Calculated properties

* post-reaction complex of the gas-phase protolysis RhF6 + HN(CH3)2 → Rh(N(CH3)2)F5 + HF, 2S + 1 = 4: ωB97X-D3(BJ) rhodium–fluorine distance for the bond that the reaction cleaves 3.58 Å, Mayer bond order (MBO) of the Rh–F bond cleaved during the reaction 0.00, hydrogen–nitrogen distance for the bond that the reaction cleaves 2.74 Å, Mayer bond order (MBO) of the H–N bond cleaved during the reaction 0.00, Rh-N bond distance (bond that forms during the reaction) 2.02 Å, Mayer bond order of the Rh–N bond formed in the reaction 0.61
* Nb adatom on free-standing 1T-phase PtSe2 monolayer with a single Pt monovacancy: HSE06+rVV10 on r2SCAN+rVV10 geometries (remark: the same calculation in r2SCAN+rVV10 missed its lab check; may not be converged) relative energy of the permeation transition state (reference: isolated atom) -3.98 eV
* second TS for breaking the Zr-O bond of Zr(OH)F2-OZr(OH)3 (model cluster for ZrO2) by H2O2 in water without O-O scission, 3 further explicit waters, etchant at 1 mol/L, a path on which the metal first binds the new group; at this point: H transfer: B3LYP-D4/C-PCM Zr(central)–O(leaving) bond length 1.954 Å, imaginary frequency (absolute value) 479 cm⁻¹
* beta-Si3N4 in P6_3/m, C_{Si}-C_{N} complex, energetically preferred configuration in each charge state: DD-r2SCAN (remark: not checked against measurements) (-1/-3) CTL above the VBM 5.35 eV, dε(-1/-3)/dP, referenced to the VBM 20 meV/GPa, pressure dependence of the (-1/-3) level depth below EC, d(EC − ET)/dP -6 meV/GPa
* amorphous Ga-Zn oxide (Ga:Zn = 1:2), O atom (of a hydroxyl; neighbours Ga at 1.94 Å (which has 4 O), Zn at 2.04 Å (4 O), Zn at 2.10 Å (4 O); H at 0.983 Å; 0.98 Å from the defect) at interstitial H (charge -1; as a hydroxyl; nearest metals Ga at 2.3 Å, Zn at 2.4 Å, Zn at 2.6 Å, Zn at 2.7 Å and Zn at 3.0 Å): r2SCAN ΔSCF (remark: a learned potential made the glass; metals trap two of the electrons, and in HSE06 such forms are almost never as stable as charge +1; includes a lasting rearrangement of the glass; without the cell's charged background, about 0.2 eV higher per unit of positive charge) XPS chemical shift ΔEb of the O 1s level relative to its mean in the defect-free film 2.36 eV
* regular Si-Si bond with added H and F near the interface of Si4O5N2 on Si(001), d_int = 1.0 Å (in Si, from interface #1): TASK (remark: one site in one model; shallow levels aren't counted) charge state of lowest formation energy over the whole Si band gap 0.00 e
* gaseous Pd(OH)(hfac), name: (hexafluoroacetylacetonato)(hydroxo)palladium: ωB97M-V without VV10//ωB97X-D3(BJ) permanent dipole moment (PDM) 1.01 D
* a-InGaZnO (In:Ga:Zn = 1:1:4), Ga atom (bonded to 4 O; 3.27 Å from the defect) at interstitial H (charge +1; as a hydroxyl; nearest metals Zn at 2.4 Å, Ga at 2.4 Å, Zn at 2.6 Å, In at 2.7 Å and Ga at 3.3 Å): HSE06 on r2SCAN geometries (remark: such values missed their lab check; a learned potential made the glass; includes a lasting rearrangement of the glass) ⁷¹Ga QCC (C_Q) 7.1 MHz
* InGaZnO4 in P2/m, F_{i}-W_{In} complex, Ga and Zn ordered in rows, charge +1, spin 1/2, on the In site with 6 O at a mean 2.19 Å, about Cs symmetry, nucleus: W with 6 O at 1.74 to 2.08 Å, part of the defect and with the most spin: HSE (remark: sensitive to the k-mesh) Voronoi spin population of the atom 0.770 electrons, spin-up minus spin-down s occupation in the atom's PAW sphere 0.057 electrons, p-orbital spin population in the atom's PAW sphere 0.002 electrons, atomic d spin population ρd (PAW sphere) 0.750 electrons, atomic f spin population ρf (PAW sphere) 0.001 electrons
* interstitial H in non-crystalline In-La oxide of metal ratio In:La = 5:1: HSE (remark: a learned potential made the glass; not checked against measurements; some of its traps are shallow in r2SCAN, and may ionise in a larger cell) SD over sites of E(OH beside 2 trapped e⁻) − E(hydride) at q = -1 0.29 eV
* rock salt-type GaN:Zn,Mo (25% Zn, 8.33% Mo, relative to all cations), stress-free, Ga32Zn12Mo4N48 SQS supercell, one configuration: HSE06 on r2SCAN+rVV10 geometries (remark: this method missed its lab check) calculated energy band gap (counting any defect levels) 1.7 eV
* oxidation of the Si–Ge bond in SiH3-GeH3 (a cluster model of SiGe) by aqueous H2O2 in the presence of HF, nonconcerted oxidation, 3 additional explicit H₂O, 1 M preformed etchant complex: r2SCAN-D4/SMD//B3LYP-D4 (remark: this method missed its lab check) reactant-complex free energy at 25 °C, referenced to the free reactants 24.9 kJ mol⁻¹, Gibbs free energy of the intermediate (adduct) relative to the separated reactants at 25 °C 90.7 kJ mol⁻¹, Gibbs free energy of TS2 relative to separated reactants (Ge–O formation, Si–Ge cleavage, O–O cleavage and 2 H transfers, 25 °C) 88.7 kJ mol⁻¹, ΔG(separated reactants → product complex) at 25 °C -402.1 kJ mol⁻¹
* isolated Pd adatom on an unsupported 1T-SnSe2 monolayer: HSE (remark: the adatom has sunk in, nearly as a split interstitial; a hybrid suits the metal reservoir poorly; not checked against measurements) defect formation energy in the neutral charge state, with the Pd chemical potential set by fcc Pd 0.00 eV
* a Ge dangling bond (backed by two Si and one Ge) near the interface of SiO2 on relaxed Si0.25Ge0.75(001), 0.9 Å into the Si0.25Ge0.75 from interface 1, total charge 0, reaction: Ge-H → H in one of that atom's back bonds: RPBE (remark: one path at one site in one model; the products have a lower arrangement; the same calculation in HSE06 missed its lab check) reverse barrier 0.22 eV, reaction energy, ΔE 1.22 eV
* Hf0.25Zr0.75O2:Ge (Pca2₁, Ge on 3.12% of cation sites), zero stress, one Zr24Hf7GeO64 SQS supercell, coherent switching, oxygen moving across the cation planes, Pbcm pathway: GGA-PBEsol (remark: the same calculation in r2SCAN+rVV10 missed its lab check; real films switch at far lower fields) forward-switching intrinsic Ec, from the steepest gradient of the energy–polarization path 14.8 MV/cm, backward intrinsic coercive field (maximum-slope estimate from the switching path) 15.0 MV/cm
* θ-Al2O3 in C2/m, V_{O}-Ga_{Al} complex, energetically preferred configuration in each charge state: HSE (remark: the supercell may bias an open shell's anisotropy; its two charges lie on unlike sites or axes; a charge isn't stable at this strain; not checked against measurements) ε(-1/-2) − E_VBM at +2% biaxial (001) strain 6.133 eV
* baddeleyite-type HfO2, Nb_{Hf}-C_{O} complex, charge -2, spin 1/2, on the O site with 4 Hf at a mean 2.20 Å, about C1 symmetry, nucleus: Nb with 1 C at 1.99 Å and 6 O at 2.10 to 2.36 Å, part of the defect and with the most spin: DD-PBE0 on HSE06 geometries (remark: transition-metal guests' couplings missed their lab check; much of the isotropic part may be the PAW potential's error; the PAW potential put a test molecule's isotropic part far off; the orbital term is left out, and may be large) isotropic part of the ⁹³Nb hyperfine tensor -298 MHz
* C2H5 adsorbate on Ru(0001) predosed with 1.3 dmbd per square nanometre, 1.59 nm² cell, dmbd: 2,3-dimethylbutadiene: optB88-vdW//rev-vdW-DF2 (remark: the same calculation in rev-vdW-DF2 missed its lab check on clean surfaces) formation energy (reference species: CH4(g), H2(g)) 0.96 eV
* β-ZrF4(100) with one added ZrF4 unit, reaction Zr(acnac)* + 3 F* → ZrF3(acnac)(g) (acnac = 4-iminopent-2-en-2-olate) at the added Zr atom (originally bonded to 6 F), 1.54 nm² cell: HSE06-D3(BJ)//r2SCAN+rVV10 (remark: not checked against measurements) etch product desorption energy 2.28 eV
* gas-phase reaction Co(Me-amd)2 → Co(Me-amd) + Me-amd, Me-amd: N,N'-dimethylacetamidinate: a collision-limit estimate on ωB97M(2)//PBE0-D3(BJ) with Lindemann falloff (remark: not checked against measurements; a ground state's spin is unsure) log₁₀ kub (s⁻¹), upper bound at T = 300 °C and p(N2) = 100 Pa -15.4
* amorphous In-Zn oxide (In:Zn = 5:1), O atom (of a hydroxyl; neighbours In at 2.16 Å (which has 6 O), In at 2.25 Å (5 O); H at 0.981 Å; 0.98 Å from the defect) at interstitial H (charge +1; as a hydroxyl; nearest metals In at 2.6 Å, In at 2.6 Å, In at 2.6 Å, In at 2.8 Å and In at 3.4 Å): HSE06 ΔSCF on r2SCAN geometries (remark: a learned potential made the glass; without the cell's charged background, about 0.2 eV higher per unit of positive charge) XPS chemical shift ΔEb of the O 1s level relative to its mean in the defect-free film 1.28 eV
* RhCl(CO)2 adsorbed on Rh(211) with an Cl precoverage of 5.6 nm⁻², supercell area of 1.07 nm²: r2SCAN+rVV10//rev-vdW-DF2 (remark: the same calculation in rev-vdW-DF2 missed its lab check on clean surfaces; the layer rearranges into a higher form than its reference, and a lower one may exist; an adsorbed state may be short-lived; it may split as it lands; the slab's lower magnetic state isn't used) E_ads − E_ads(clean surface), positive if weaker 1.25 eV
* substitutional nitrogen (N_O) with additional hydrogen near the a-HfO2/a-In3GaZn2O8 heterointerface, in the amorphous In3GaZn2O8, 2.6 Å away from interface 1: HSE (remark: one site in one model; the passivant doesn't stay bonded at the defect; a nearby site is lower; a lower state of another sort isn't counted; includes a wider rearrangement of the stack; this method missed its lab check) Fermi level above the amorphous In3GaZn2O8 VBM at which charge states +6 and +5 have equal formation energy 1.07 eV
* indium gallium oxide (amorphous, 1 In per 5 Ga), O atom (bonded to 3 Ga; 2.84 Å from the defect) at an O vacancy (charge +2; the missing O was bonded to 3 Ga; nearest metals Ga at 2.1 Å, Ga at 2.4 Å, Ga at 3.0 Å, Ga at 3.1 Å and Ga at 3.6 Å): HSE06 on r2SCAN geometries (remark: such values missed their lab check; a learned potential made the glass; includes a lasting rearrangement of the glass) ¹⁷O quadrupolar coupling constant C_Q 4.98 MHz